Calculated properties

r²SCAN+rVV10 run on K2PtBr4 (potassium bromoplatinite) in P4/mmm finished: energy of formation = -1.27 eV/atom; vs experiment: formation enthalpy -1.367 eV/atom
DFT-PBEsol run on HfTaB4 in Immm finished: energy of formation = -0.91 eV/atom
rev-vdW-DF2 run on ThBi2Te in Cmcm finished: energy of formation = -0.67 eV/atom
DFT-r2SCAN run on NaPaPt4 in F-43m finished: energy of formation = -0.81 eV/atom
DFT-PBEsol run on CaNiAs in P63/mmc finished: energy of formation = -0.83 eV/atom
DFT-PBEsol run on Li3Cu2P2 in R-3m finished: energy of formation = -0.49 eV/atom
r²SCAN+U run on LiFe2NbO6 in R3 finished: energy of formation = -2.23 eV/atom
r²SCAN+rVV10 run on LuHCl in P4/nmm finished: energy of formation = -1.34 eV/atom
DFT-r2SCAN run on K2NbSbO6 in I4/mmm finished: energy of formation = -2.27 eV/atom
DFT-PBE run on LaBeSi in P-6m2 finished: energy of formation = -0.55 eV/atom
DFT-r2SCAN run on Ca3Bi2Si3O12 in Ia-3d finished: energy of formation = -2.71 eV/atom
r²SCAN+rVV10 run on tetragonal beta-bismuth trioxide finished: energy of formation = -1.33 eV/atom; vs experiment: Bi2O3 (P21/c): formation enthalpy -573.2 kJ/mol